Calculated properties

WNiPt14 (space group P4/mmm, No. 123) | r2SCAN | 5d-projected local density of states at the Fermi level per eV per tungsten atom 0.78 | 3d-projected local density of states at the Fermi level per eV per nickel atom 1.07 | 5d-projected local density of states at the Fermi level per eV per platinum atom 1.03